First-principles data

1. BaPdTe in F-43m: PBE formation enthalpy -1.0 eV per atom
2. NiAuGe2 in P-3m1: r2SCAN formation enthalpy -0.1 eV per atom
3. Au7P10I in P-31m: r2SCAN formation enthalpy -0.2 eV per atom
4. CaCo2P2 in I4/mmm: PBE formation enthalpy -0.9 eV per atom
5. Pb2(IO3)F3 in C2/m: r2SCAN+rVV10 formation enthalpy -1.6 eV per atom
6. CsCuHfTe2S in Cmcm: r2SCAN+rVV10 formation enthalpy -1.1 eV per atom
7. Ni6Al2B in Fm-3m: r2SCAN formation enthalpy -0.5 eV per atom
8. CsK2FeF6 in F-43m: r2SCAN+U formation enthalpy -2.9 eV per atom
9. KAgHgTeSe in Cmc21: r2SCAN+rVV10 formation enthalpy -0.6 eV per atom
10. CsY2CuTe4 in Cmcm: r2SCAN formation enthalpy -1.4 eV per atom
11. Ti2VAl in Fm-3m: r2SCAN formation enthalpy -0.3 eV per atom
12. NaCoGeO4 in P2/m: r2SCAN formation enthalpy -1.7 eV per atom